When Al2TaC3 (space group P-3m1) is calculated with r2SCAN, the B0 is 232 GPa.
We ran PET-MAD-S 1.6 (machine-learned potential) on tetragonal scandium zinc germanide (ScZn2Ge) (space group P4/mmm, tetragonal) and found that its B0 is 87 GPa.
When CaMg2Pd3 (space group P4/mmm) is calculated with MACE-MPA-0 (machine-learned potential), the B0 is 72 GPa.
When tetragonal LiCa2NSe (space group P4/mmm, tetragonal) is calculated with PBEsol, the B0 is 64 GPa.
We ran PBEsol on tetragonal zirconium titanium hafnium nitride (Zr2TiHfN4) (space group I4/mmm, tetragonal) and found that its B0 is 275 GPa.
When orthorhombic MgGa2GeN4 (space group Pmm2, orthorhombic) is calculated with LDA, the B0 is 176 GPa.
When tetragonal intermetallic Lu10CuAu (space group I4/mmm, tetragonal) is calculated with PBEsol, the B0 is 52 GPa.
We ran PBEsol on trigonal Zr2VC2N (space group P-3m1, trigonal) and found that its B0 is 268 GPa.
When hexagonal Mo2BGa (space group P63/mmc, hexagonal) is calculated with PBEsol, the B0 is 208 GPa.
When rhombohedral In2Al2AsSb3 (space group R3m, rhombohedral) is calculated with PET-MAD-S 1.6 (machine-learned potential), the B0 is 49 GPa.
We ran SevenNet-0 (machine-learned potential) on rhombohedral titanium vanadium carbide (TiVC2) (space group R3m, rhombohedral) and found that its B0 is 281 GPa.
We ran SevenNet-l3i5 (machine-learned potential) on monoclinic Ba2ZnO2Cl2 (space group C2/m, monoclinic) and found that its B0 is 34 GPa.
We ran PET-OMat-S (machine-learned potential) on rhombohedral In7N2P4As (space group R3m, rhombohedral) and found that its B0 is 64 GPa.
We ran PET-OMAD-S+D3(BJ) (machine-learned potential) on Ba6SSe3Te2 (space group C2/m) and found that its B0 is 40 GPa.
When monoclinic Mo4TeSSe6 (space group Cm, monoclinic) is calculated with GFN1-xTB (tight binding) (remark: doubtful: it relaxed to a cell whose proportions differ from the given one's by over 8%), the B0 is 49 GPa.
We ran PBEsol on tetragonal Rb2PoBr6 (space group I4/m, tetragonal) and found that its B0 is 11 GPa.